Formula, Symmetry, System, Functional, Static εr
Li2K2SeTe, P4mm, [110] axis strained uniaxially by +2.4%, DFT-PBEsol, 9.0
MgCdSSe, Pmm2, -, DFT (r2SCAN), 7.9
Mg2SrH6, P-31m, -, DFT (r2SCAN), 12.9
Bi5SbWO12, P1, +3% biaxial strain in the (010) plane, DFT-PBEsol, 48.7